| compound | symmetry | case | functional | median free path of the heat carriers [nm] | thermal-conductivity-weighted median phonon group velocity [km/s] | κ-weighted median phonon relaxation time [ps] |
|---|---|---|---|---|---|---|
| CaY2S4 | No. 62 | at 600 K | r²SCAN | 13 | 2.8 | 4.0 |